DFT results

[DFT-PBE] Cd2ZnTe3 in P3m1, neutral Zn vacancy (site 2 of 2), 36-atom cell (remark: doubtful: the moment doesn't fit the electron count, so bands are partly filled on this k-mesh): net spin moment of the cell = 1.511 μB, largest spin moment on one atom = 0.147 μB
[DFT-PBE] rhombohedral La2Al3Ru in R-3m, #166: volume = 21.0 Å³ per atom
[DFT-PBE] rhombohedral ordered Sc0.5Ga0.5N in R-3m, #166, Si substitutional on N (Si_N), with 12.5% silicon: lattice constant a = 3.348 Å, lattice constant c = 15.22 Å, mean distance from the doped site to its 6 nearest neighbours = 2.545 Å, change in volume per atom = 15.58 %
[DFT-r2SCAN] Ru2PtCoAl2 in P4mm, (110) surface, 4.1 Å film (remark: doubtful: it includes the strain energy of another functional's geometry): surface energy = 2.12 J/m²
[rVV10] tetragonal TaSiAs(100) in P4/nmm, #129, 5.2 Å slab (remark: doubtful: it includes the strain energy of another functional's geometry): surface energy = 2.04 J/m²
[DFT-r2SCAN] MgI2, neutral I vacancy (V_I) in a sheet, calculated in a cell of 36 atoms: net spin moment of the cell = 1 μB, largest spin moment on one atom = 0.056 μB
[SevenNet-0 (machine-learned potential)] IrCoSi2 in P21, (001) surface, 18.5 Å film: surface energy = 0.65 J/m²
[DFT-PBE] cubic ordered Al0.25In0.75As in P-43m, #215, Zn substitutional on Al (Zn_Al), on 1 of 4 sublattice sites: theoretical gap between filled and empty levels = 0.000 eV
[DFT-PBEsol] NaBaIn2GaP4 in P-42m (remark: doubtful: it includes the strain energy of another functional's geometry): energy of mixing from NaBaIn3P4 and NaBaGa3P4 in the P-43m structure = -10.87 meV/atom
[DFT-PBEsol] monoclinic PtAs2(001) in C2/m, #12, 22.1 Å slab: work function = 4.73 eV
[DFT-r2SCAN] orthorhombic ordered Zr0.5Ti0.5O2(100) in Pmma, #51, 9.7 Å slab: surface energy = 0.94 J/m²
[AM05] tetragonal RuAl in P4/mmm, #123, neutral Ru vacancy (V_Ru), biaxially strained by -2.4% in the (001) plane, cell of 32 atoms: density of states within about 0.4 eV of the Fermi level = 0.706 states/eV per atom